DFT results

LDA predicts that Vac_Ni^0 in TiNiSi2 (P4/mmm) (32-site supercell, all Δμ = 0 relative to the elemental phases) has an energy of formation of 0.99 eV. PBEsol gives In_Sn in ordered Sn0.5Si0.5O2 (Cmmm) (substituted fraction x = 1/8) a length of lattice vector a of 6.287 angstrom, a b-axis lattice constant of 6.466 angstrom, a cell parameter along the c axis of 2.951 angstrom, an average nearest-neighbor distance at the 6-coordinate dopant site of 2.100 angstrom and a change in average atomic volume of 0.712 %.